First-principles data

B1 MgTe / r²SCAN / bulk modulus 50 GPa
TaRhGe in F4̄3m, No. 216 / r2SCAN+rVV10 / shear modulus 80 GPa / Young's modulus 212 GPa